| formula | system | functional | remark | interstitial segregation energy from bulk NiSi at the lowest-energy segregation site (negative if exothermic) [eV] |
|---|---|---|---|---|
| N interstitial solute at the (011) TB in MnP-type NiSi | A = 0.66 nm² per solute | PBEsol | not checked against measurements | -0.27 |